Computed values

tetragonal HfZr₂Ti₂N₅ [I4/mmm] by AM05 → mean density of states in a window of roughly ±0.4 eV centred on EF 0.396 states/eV per atom
tetragonal NiZrP₂ [P4/nmm] by GGA-PBE → mean density of states in a window of roughly ±0.2 eV centred on EF 0.433 states/eV per atom
rhombohedral Al₂O₃ (aluminum(III) oxide) [R3̄], Ce-on-Al substitution (CeAl) (site 2 of 3), substitution level 1/16 by HSE → computed largest gap near EF 3.476 eV, computed E_gap (HOMO-LUMO) 3.195 eV, total magnetization of the cell 1 μ_B, highest spin moment of any atom 0.974 μ_B [measured: undoped Al2O3 (α, R-3c): band gap = 8.7 eV (single crystal)]
tetragonal VNbO₄ [I4₁md] by GGA-PBEsol → volume per atom 10.8 Å³ per atom